First-principles data

When C9H10BrNO4S [P-1] is calculated with r2SCAN+rVV10, the mean Bader charge (C) is 0.24 e, the mean Bader charge (H) is 0.13 e, the mean Bader charge (O) is -1.30 e, the mean Bader charge (N) is -1.42 e, the mean Bader charge (S) is 3.21 e and the mean Bader charge (Br) is -0.10 e.
When IrRu3Zr4 [Pmmm] is calculated with r2SCAN, the mean Bader charge (Zr) is 1.59 e, the mean Bader charge (Ru) is -1.49 e and the mean Bader charge (Ir) is -1.91 e.
When UK3Si2O8 [P-3m1] is calculated with r2SCAN+U, the mean Bader charge (K) is 0.87 e, the mean Bader charge (U) is 2.96 e, the mean Bader charge (Si) is 3.30 e and the mean Bader charge (O) is -1.52 e.
When CH6CaCl3N3 [Pnma] is calculated with r2SCAN+rVV10, the mean Bader charge (Ca) is 1.58 e, the mean Bader charge (C) is 1.87 e, the mean Bader charge (N) is -1.31 e, the mean Bader charge (H) is 0.48 e and the mean Bader charge (Cl) is -0.80 e.
We ran r2SCAN on Ir3VMg2 [Cmmm] and found that its mean Bader charge (Mg) is 1.62 e, its mean Bader charge (V) is 1.40 e and its mean Bader charge (Ir) is -1.54 e.
When Rh3Ni2Fe [Cmmm] is calculated with r2SCAN, the mean Bader charge (Fe) is 0.67 e, the mean Bader charge (Ni) is 0.16 e and the mean Bader charge (Rh) is -0.33 e.
When RbAsP2O8 [P-3] is calculated with r2SCAN, the mean Bader charge (Rb) is 0.91 e, the mean Bader charge (As) is 3.06 e, the mean Bader charge (P) is 3.88 e and the mean Bader charge (O) is -1.47 e.
We ran r2SCAN+U on Sc2V2O7 [C2/m] and found that its mean Bader charge (Sc) is 2.13 e, its mean Bader charge (V) is 2.16 e and its mean Bader charge (O) is -1.23 e.
We ran r2SCAN on Sc6InAl [P4/mmm] and found that its mean Bader charge (In) is -2.40 e and its mean Bader charge (Al) is -2.40 e.
We ran r2SCAN on MoEuO4Cl [P-1] and found that its mean Bader charge (Eu) is 2.17 e, its mean Bader charge (Mo) is 2.76 e, its mean Bader charge (O) is -1.07 e and its mean Bader charge (Cl) is -0.66 e.
When CrMo4W5 [P4/mmm] is calculated with r2SCAN, the mean Bader charge (W) is -0.09 e, the mean Bader charge (Mo) is 0.05 e and the mean Bader charge (Cr) is 0.28 e.
We ran r2SCAN on RuPtO4 [Cmmm] and found that its mean Bader charge (Pt) is 1.73 e, its mean Bader charge (Ru) is 1.91 e and its mean Bader charge (O) is -0.91 e.
We ran r2SCAN+rVV10 on MgYLa2N [P4/mmm] and found that its mean Bader charge (La) is 0.92 e, its mean Bader charge (Y) is 1.08 e, its mean Bader charge (Mg) is -0.98 e and its mean Bader charge (N) is -1.95 e.
When FeCrTa2 [Cmcm] is calculated with r2SCAN, the mean Bader charge (Ta) is 0.58 e, the mean Bader charge (Cr) is -0.17 e and the mean Bader charge (Fe) is -0.99 e.
When PdS2O6F2 [P-3] is calculated with r2SCAN+rVV10, the mean Bader charge (Pd) is 1.31 e, the mean Bader charge (S) is 4.08 e, the mean Bader charge (O) is -1.34 e and the mean Bader charge (F) is -0.72 e.
When C12H8Cl2FeO4S8 [P-1] is calculated with r2SCAN+rVV10, the mean Bader charge (Fe) is 1.78 e, the mean Bader charge (H) is 0.09 e, the mean Bader charge (C) is 0.10 e, the mean Bader charge (O) is -1.23 e, the mean Bader charge (S) is 0.31 e and the mean Bader charge (Cl) is -0.62 e.